Simulation summary

According to r2SCAN, rhombohedral Ag1 In1 O8 Se2 in R-3, rhombohedral has a shear modulus G of 21.1 GPa, a modulus of elasticity in tension of 54.4 GPa, a Poisson's ratio σ of 0.29, a density ρ of 5.29 g/cm³, a K of 40.0 GPa and a universal anisotropy index A^U of 0.56.